Calculations on a substitutional Zr atom in molybdenum (Mo) [Im-3m, cubic] with PBEsol + defect scattering theory yield a dilute-limit defect resistivity per at.% of 1.10 μΩ cm per at.%.
Calculations on Si substituting for Ga in gallium antimonide (GaSb) (q = +1, defect density 1×10²⁰ cm⁻³, RTA at 300 K, without phonon-carrier scattering) with r²SCAN + T-matrix and Boltzmann transport (remark: this method missed its lab check on dopants that give free carriers; the defect's scattering is probably a little low) yield a frequency at which the cumulative κL reaches 50% of its total of 1.1 THz and a phonon mean free path at 50% cumulative thermal conductivity of 600 nm.
With HISS, we obtain for N substituting for O in IGZO (InGaZnO4) [P2/m, monoclinic] (ordered cations, at the O site with nearest neighbours 3 In + 1 Zn (d_avg = 2.12 Å), spin moment 0 μB in the +5 charge state and 1 μB in the +4 charge state) (remark: it has rearranged away from the named sites; an unsure charge correction) a ΔQ (+5/+4) of 3.69 amu^½ Å and a largest atomic displacement between the +5 and +4 charge states of 0.17 Å.
Calculations on the gas-phase dissociative electron attachment e⁻ + MgCp(SH) → MgCp⁻ + SH with PBE0-D3(BJ)//ωB97X-D3(BJ) (remark: not checked against measurements) yield a thermochemical threshold at 0 K of 2.64 eV.
Calculations on the etch step (*C)3SiH + H2O(g) + H2O(g) → (*C)3Si(OH) + H2(g) + H2O(g) (H2O replacing H, with a second H2O as the proton's relay) on (0001) face of 4H-SiC with one hydrogen atom bonded to every surface silicon atom (in-plane cell area of 0.98 nm²) with transition-state theory on HSE06-D3(BJ)//r²SCAN+rVV10 with a CCSD(T) cluster correction (remark: r2SCAN+rVV10 missed its lab check on barriers; on the hexagonally stacked one of this polytype's two terraces) yield a log10 of the rate constant in s⁻¹ for reaction from the adsorbed state at 25 °C of -16.0, a log10 of the rate constant in s⁻¹ for reaction from the adsorbed state at 250 °C of -5.6 and a log10 of the rate constant in s⁻¹ for reaction from the adsorbed state at 600 °C of -0.2.
Calculations on interstitial H at the coincidence interface of B20 CoSi(001) with Ti(0001) (interfacial solute density of one atom per 1.15 nm², 6:15 surface cells in coincidence at 0°, titanium layer strained by 3.4% and -0.5%) with DFT-r2SCAN (remark: this method missed its lab check; an idealized interface, with no sites tried inside the Ti; the partner has distorted; the host has moments that may be an artifact; the interface was relaxed in a higher electronic state; the conductor would break within itself first) yield a Rice-Wang strengthening energy per solute atom (positive = strengthening, negative = embrittling), solute remaining on the CoSi surface of 0.38 eV and a W_sep(segregated) − W_sep(clean) per unit area, solute on the CoSi fracture surface of 0.05 J m⁻².
With PBE0-D3(BJ) on r²SCAN+rVV10 geometries, we obtain for the reaction Al-N + NH3 → Al-NH2 + H-N of one molecule with one Al-N bond in amorphous-phase AlN (one reaction site selected for a low transition state, bond length 2.06 Å, 5 N on the attacked Al, 4 Al on the leaving N, angles to that bond at N of 99°, 116° and 137°) (remark: a learned potential made the glass) a calculated zone-centre energy gap of the cell prior to the molecule's arrival of 4.21 eV, a calculated Γ-point electronic gap of the cell in the initial state (molecule in place, not yet reacted) of 4.28 eV, a calculated Eg(Γ) at the transition state of 4.28 eV and a calculated band gap Eg of the simulation cell (Γ point, product) of 4.27 eV.
Calculations on SiH2N(C(CH3)(NCH(CH3)2))(CH(CH3)2)* → iPr-amd* + SiH2* on the Co/Si-terminated CoSi(100) surface (iPr-amd: N,N'-diisopropylacetamidinate) with r²SCAN+rVV10//rev-vdW-DF2 (remark: not checked against measurements; the slab's lower magnetic state isn't used) yield a reaction energy with each species adsorbed separately of -0.49 eV.
With PBEsol ΔSCF on r²SCAN+rVV10 geometries, we obtain for a C atom (in C3H7AlO; bonded to H, O and 2 C) of the adsorbed product of the step O-AlMe(OiPr)* + H → O-Al(OiPr)* + CH4 (earlier: AlMe2(OiPr) monomer binds at O-H and loses Me as CH4) on α-cristobalite SiO2(101) with 4.9 single silanols per nm² (coverage 0.61 per nm²) (remark: its lab check passed, but had no case like this; the product may have lower forms) a BE(C 1s) relative to E_vac of the surface prior to adsorption (single-line experimental calibration) of 291.78 eV.
With DFT-PBEsol, we obtain for Sc substituting for Al at the coincidence interface of Al3Sc(111) with Ta-terminated WC-type TaN(0001) (0.87 nm² per antisite atom, 1:4 surface unit cells, rotation angle 0°, misfit strains of -1.6% and -1.6% taken up by TaN) (remark: not checked against measurements; an idealized interface, with no sites tried inside the TaN) a ΔE_seg for the lowest-energy segregation site, bulk Al3Sc substitutional reference (negative = attractive) of 0.12 eV.
Calculations on CH2 adsorbed on the clean Ru(0001) surface (adsorbed without dissociation, 0.99/nm²) with r²SCAN+rVV10 yield a shortest bond from adsorbate C to surface Ru of 2.06 Å, a shortest bond from adsorbate H to surface Ru of 1.80 Å and a largest-magnitude change in C-H bond length on adsorption (signed) of 0.135 Å.
With DFT-HSE06, we obtain for an interstitial Hf atom in silicon (Si) (charge +2, spin 1, about C3v symmetry, nucleus: Si with 4 Si at 2.35 to 2.36 Å, 5.96 Å from the atom with the most spin, mean of 3 alike) (remark: the ground state is unsure; the isotropic part lacks core polarization) a Si-29 contact hyperfine constant of -6.46 MHz and an anisotropic ²⁹Si hyperfine constant b (A∥ = a + 2b) of -0.29 MHz.
With ωB97M-V/C-PCM//B3LYP-D4, we obtain for the aqueous Si(NH2)3-NHBH2 + HF2⁻ reaction (Si–N cleavage, SiBN cluster model) (associative pathway, 3 additional explicit waters, etchant concentration 1 mol/L) (remark: this method missed its lab check) a Gibbs free energy of the product complex relative to the separated reactants at 25 °C of -42.3 kJ mol⁻¹.
Calculations on surface-bound BH2N(C(CH3)(NCH(CH3)2))(CH(CH3)2) on the Cu(111) slab with optB88-vdW//rev-vdW-DF2 (remark: the same calculation in rev-vdW-DF2 missed its lab check on binding energies) yield a G_ads (harmonic), 10 Pa, 200 °C of 0.41 eV, a G_ads (harmonic), 10 Pa, 300 °C of 0.73 eV and a G_ads (harmonic), 10 Pa, 400 °C of 1.05 eV.
Calculations on Ru migration by the vacancy mechanism in TiN [Fm-3m] (on N's site, paired with a vacancy of N) with optB86b-vdW on r²SCAN geometries (remark: the same calculation in r2SCAN missed its lab check) yield an Ea for diffusion at constant cv of 2.72 eV.
Calculations on an O atom (bonded to 4 In at 2.07 to 2.29 Å) in amorphous In-Ga-Zn oxide (In:Ga:Zn = 2:1:1) (defect-free, quenched sample 5) with DFT-r2SCAN (remark: such values missed their lab check; a learned potential made the glass; the sign means little, as η is near 1) yield an oxygen-17 quadrupolar coupling C_Q of -1.66 MHz and a η (EFG) of 0.94.